CH$_3$CH$_2$I* → CH$_2$CH$_2$I* + H* on Mo(110) precovered with 1.7 C$_6$H$_6$/nm², surface cell area 1.75 nm² by rev-vdW-DF2 (remark: the saddle is mainly another motion than the bond's breaking; a reactant or product has no intact minimum; further bonds break past the saddle) => d$_{TS}$(C-H), breaking bond 1.17 Å, ν‡ (magnitude of the imaginary frequency, fixed slab) 23 cm-1, q$_{Bader}$(ads) at the TS -0.44 e, zero-point vibrational energy correction to the forward reaction barrier -0.07 eV
amorphous gallium-zinc oxide (5:1 Ga:Zn), O atom (bonded to 3 Ga at 1.82 to 1.98 Å) (the lower in coupling of 2 such), quenched, defect-free, sample ID 6 by LAK on r²SCAN geometries (remark: such values missed their lab check; a learned potential made the glass) => ¹⁷O quadrupole coupling constant (C_Q) 4.87 MHz
Si(100)(2×1)-Cl, one Cl per dimer atom, with F substituted for Cl at 6.8 nm⁻², one impact of a neutral 25 eV Ar atom, 0° incidence (along the normal), aimed 0.1 Å from the top Si atom, passing an F 1.5 Å above the top at 0.59 Å and an Si at the top at 0.10 Å, slab temperature 0 K by PBEsol on r²SCAN geometries (remark: not checked against measurements; one trajectory, not a mean) => total-energy difference, final state (relaxed slab, departed species at rest) minus initial state (undisturbed slab, free projectile) 2.93 eV
MoH2(NH3)Cp2 adsorbed on Mo/N-terminated β-Mo2N(001) by optB88-vdW//rev-vdW-DF2 (remark: the same calculation in rev-vdW-DF2 missed its lab check; an adsorbate's ring lies on the surface, and has nearly left its metal) => formation energy relative to Mo(s), CH$_4$(g), NH$_3$(g) and H$_2$(g) 7.46 eV
C-doped AlSb (F-43m, 2.7×10²⁰ cm⁻³, 1.56% of Al sites substituted), ordered doping with neutral centers, lattice parameters constrained to undoped r2SCAN+rVV10 values, excluding spin-orbit coupling by TASK on r²SCAN geometries (remark: not checked against measurements; one dopant per cell can't show mixed charge states) => number of mobile carriers per dopant in the bands of the host 0.00
amorphous indium gallium zinc oxide with an atomic ratio of In:Ga:Zn = 2:1:2, Zn atom (bonded to 4 O; 2.50 Å from the defect) at two interstitial H from a split H2 (charge 0; as one H on metal and a hydroxyl; the metals nearest to either H are In at 1.9 Å, Zn at 2.4 Å, Zn at 2.4 Å, Zn at 2.5 Å and Zn at 2.5 Å) by DFT (r2SCAN) (remark: not checked against measurements; a learned potential made the glass; with the core hole its sign may differ) => Zn 1s binding energy shift without final-state effects, relative to the Zn average in the defect-free film 0.52 eV, Zn 1s BE shift (initial state only, same atom, defective minus pristine) 0.41 eV
α-cristobalite SiO2(101) with 4.9 single silanols per nm², band of the Si-O stretch of OH bonded to Hf and Si (one mode per cell) at the reacting site after the step O-HfCl3* + H2Se → O-HfCl2(SeH)* + HCl (earlier: HfCl4 binds at O-H and loses Cl as HCl), 1.6 nm² cell by DFT-PBEsol (remark: not checked against measurements; the product may have lower forms) => out-of-plane IR intensity per cell 48 km/mol
amorphous In-Ga-Zn oxide (In:Ga:Zn = 10:1:1), In atom (bonded to 5 O; 3.87 Å from the defect) at an O vacancy (charge +2; the missing O was bonded to 2 In and 1 Zn; nearest metals In at 2.4 Å, Zn at 2.5 Å, In at 2.6 Å, In at 3.3 Å and In at 3.6 Å) by DFT (r2SCAN) (remark: such values missed their lab check, which had only other elements; a learned potential made the glass; the structure isn't a minimum in HSE06; includes a lasting rearrangement of the glass) => ¹¹⁵In quadrupolar coupling constant C_Q 275 MHz, η$_Q$ 0.65
Aurivillius-phase Bi$_2$O$_9$SrTa$_2$ [#36], gadolinium incorporated on the bismuth sublattice by hybrid DFT (HSE06) (remark: this charge state isn't settled) => nearest-neighbour Gd–O distance, charge state +4 2.26 Å, Gd dopant offset from the lattice site at q = +4 0.97 Å, nearest-neighbour Gd–O distance, charge state 0 2.26 Å, Gd dopant offset from the lattice site at q = 0 0.06 Å
diffusion of the pair of substitutional P and a vacancy on Si sites along the coincidence interface of tetragonal MoSi2(110) with N-terminated TiN(111), 4:9 heterointerface supercell, azimuthal angle 0.1°, misfit strain of 0.9% and 0.6% accommodated in TiN by DFT (r2SCAN) (remark: this method missed its lab check; an idealized interface) => migration barrier along [$\bar{1}$11] 1.94 eV, E$_m$ in the plane, perpendicular to [$\bar{1}$11] 1.94 eV, lowest-direction migration energy relative to bulk 1.08 eV, migration barrier in the easiest direction minus the bulk's, plus the segregation energy -0.13 eV
amorphous Ga-Zn oxide (Ga:Zn = 1:1), O atom (bonded to 2 Ga and 1 Zn at 1.83 to 1.97 Å), defect-free, quenched sample 6 by r²SCAN with semicore states (remark: such values missed their lab check; a learned potential made the glass) => ¹⁷O quadrupole coupling constant (C_Q) 4.97 MHz
fourth transition state in the aqueous cleavage of the Si-N bond of Si(NH2)(OH)2-NHSiH3 (a cluster model of silicon nitride) by HF2⁻ with NH4⁺, 3 further explicit waters, etchant at 1 mol/L, its parts already together, associative path; at this point: Si-N breaks by B3LYP-D4/C-PCM => distance between the central Si and the leaving N 2.448 Å, modulus of the imaginary frequency ω$_i$ 148 cm-1
monoclinic ZrO2 [P21/c], Tc on Zr's site, net spin 1 μB at charge -4 and 0 μB at charge -5 by DFT (r2SCAN) (remark: one charge is never the lowest (negative U); such barriers missed their lab check, and real ones can be far lower) => classical electron trapping barrier from configuration-coordinate potential energy curves, defect charge -4 before capture 0.09 eV, Marcus activation energy for electron capture by the defect in charge state -4 0.09 eV
beta-CSi, gold incorporated on the silicon sublattice, 3C polytype, charge 0, spin 3/2, about Td symmetry, nucleus: Si with 4 C at 1.89 Å, 4.36 Å from the atom with the most spin, mean of 6 alike by r²SCAN on HSE06 geometries (remark: the isotropic part lacks core polarization) => isotropic hyperfine constant a(²⁹Si) 0.51 MHz, anisotropic ²⁹Si hyperfine constant b (A∥ = a + 2b) -0.10 MHz
hydroxylated ($\bar{1}$11) face of monoclinic-phase HfO$_2$ bearing 2.3 terminal and 2.3 bridging OH groups per square nanometer, Zr atom (in C7H11NZr; bonded to N and 5 C, and to 4 O of the surface) of the adsorbed product of the step O-H* + O-Zr(C5H5)(NMe2)2* → (O)2Zr(C5H5)(NMe2)* + HNMe2 (earlier: ZrCp(NMe2)3 binds at O-H and loses NMe2 as HNMe2), coverage 0.76 × 10¹⁴ cm⁻² by HSE06 ΔSCF on r²SCAN+rVV10 geometries (remark: its lab check passed, but had no case like this; its calibration, in a metal, may not carry over; the product may have lower forms; less sure for a transition metal in a compound) => Zr 3d5/2 BE (vs. E$_{vac}$ of the adsorbate-free surface, one-point calibration to experiment) 185.88 eV
clean AlN(10$\bar{1}$0) slab, C atom (in C2H6N; bonded to 3 H and N; C-N 1.46 Å) of reacted Sn(NMe2)4 (split into C4H12N2Sn (on Al and N), C2H6N (on Al and N) and C2H6N (on Al)), coverage 0.59 × 10¹⁴ cm⁻² by HSE06 ΔSCF on r²SCAN+rVV10 geometries (remark: not checked against measurements; other products may be lower) => XPS chemical shift of C 1s relative to carbon bonded to 3 H and N in gaseous tetrakis(dimethylamino)tin -0.91 eV